Computed values

r²SCAN predicts that iron-cobalt-boron glass (70 at.% Fe, 5 at.% Co and 25 at.% B) (remark: a learned potential made the glass) has a harmonic heat capacity (500 K) of 0.521 J/(g K) and a harmonic heat capacity (600 K) of 0.531 J/(g K).
r²SCAN+rVV10 gives In₁₄Al₁₀.₁Ga₉.₃Sn₅.₄O₆₁.₁ glass (remark: a learned potential made the glass) a harmonic heat capacity (500 K) of 0.530 J/(g K) and a harmonic heat capacity (600 K) of 0.549 J/(g K).
r²SCAN+rVV10 predicts that In₁₈.₂Hf₉.₅Zr₈.₇O₆₃.₆ glass (remark: a learned potential made the glass) has a harmonic heat capacity (100 K) of 0.151 J/(g K), a harmonic heat capacity (150 K) of 0.223 J/(g K), a harmonic heat capacity (200 K) of 0.279 J/(g K), a harmonic heat capacity (250 K) of 0.319 J/(g K), a harmonic heat capacity (300 K) of 0.348 J/(g K) and a harmonic heat capacity (400 K) of 0.384 J/(g K).
r²SCAN+rVV10 predicts that B₀.₆N₀.₄:H glass (35 at.% H, 1.960 g/cm3) (remark: a learned potential made the glass) has a harmonic heat capacity (500 K) of 1.74 J/(g K) and a harmonic heat capacity (600 K) of 1.96 J/(g K).
r²SCAN gives nickel-tungsten-boron glass (50 at.% Ni, 33 at.% W and 17 at.% B) (remark: a learned potential made the glass) a harmonic heat capacity (500 K) of 0.258 J/(g K) and a harmonic heat capacity (600 K) of 0.262 J/(g K).
r²SCAN predicts that titanium-calcium-lanthanum-tungsten glass (58 at.% Ti, 24 at.% Ca, 12 at.% La and 6 at.% W) (remark: a learned potential made the glass; the alloy has partly unmixed) has a harmonic heat capacity (500 K) of 0.376 J/(g K) and a harmonic heat capacity (600 K) of 0.378 J/(g K).
r²SCAN+rVV10 predicts that SiC₂.₁₃N₁.₂₁₇ glass (2.348 g/cm3) (remark: a learned potential made the glass; the alloy has partly unmixed) has a harmonic heat capacity (100 K) of 0.186 J/(g K), a harmonic heat capacity (150 K) of 0.349 J/(g K), a harmonic heat capacity (200 K) of 0.506 J/(g K), a harmonic heat capacity (250 K) of 0.647 J/(g K), a harmonic heat capacity (300 K) of 0.769 J/(g K) and a harmonic heat capacity (400 K) of 0.961 J/(g K).
r²SCAN+rVV10 gives arsenic-tellurium-selenium glass (23 at.% As, 16 at.% Te and 61 at.% Se) (remark: a learned potential made the glass) a harmonic heat capacity (500 K) of 0.286 J/(g K) and a harmonic heat capacity (600 K) of 0.287 J/(g K).